{"compound": "heavily Cd-doped 4H-SiC (P6_3mc) with 6.25% substitution on the C sublattice (3.0×10²¹ cm⁻³)", "system": "periodic array of neutral dopants, site beside 4 Si (hexagonal), at the undoped r2SCAN lattice, site symmetry 3m, no spin-orbit coupling", "method": "LAK on r2SCAN geometries", "remark": "not checked against measurements; the structure may be peculiar to so small a cell; another form is close in energy, and other methods may prefer it", "calculated average second-lowest impurity-band energy in the gap above the valence-band edge [eV]": 2.33, "calculated second-lowest gap impurity band minimum relative to the VBM [eV]": 1.97, "calculated E_top of the second-lowest in-gap impurity band − E_VBM [eV]": 2.55, "occupation of the second in-gap impurity band counted up from the lowest [%]": 100, "share on Cd of the second-lowest impurity band in the gap [%]": 29, "weight on atoms neighboring Cd of the second-lowest impurity band in the band gap [%]": 28}